When one added water molecule (whole or as two hydroxyls) in amorphous In-Ga-Zn oxide (In:Ga:Zn = 10:1:1) (mean over sites beside voids, Fermi level at the conduction band minimum, against water vapour) is calculated with DD-PBE0 (remark: a learned potential made the glass; not checked against measurements, and a related check on crystals missed; without dispersion), the formation energy (charge 0, as two hydroxyls) is -1.22 eV and the formation energy (charge 0, as a whole molecule) is -0.49 eV.